{"compound": "CoPtNi6Si8", "space_group": "Pm, #6", "method": "PET-OMat-S (machine-learned potential)", "bulk modulus [GPa]": 170}
{"compound": "Mg14AlSb", "space_group": "P-6m2, #187", "method": "DFT (PBE)", "crystal density [g/cm3]": 2.258}
{"compound": "Al2NP", "space_group": "P-4m2, #115", "system": "+2.4% biaxial strain in the (110) plane, other dimensions held", "method": "DFT (PBE)", "mean NN distance [angstrom]": 2.109, "shortest N–neighbor distance in the first coordination shell [angstrom]": 2.035, "first-shell N bond distance (max.) [angstrom]": 2.035}
{"compound": "Fe7Ni", "space_group": "Im-3m", "system": "-1.5% uniaxial strain along [110]", "method": "MACE-MPA-0 (machine-learned potential)", "energy relative to the unstrained structure [meV per atom]": 1.946, "uniaxial tensile stress (negative in compression) [GPa]": -3.457}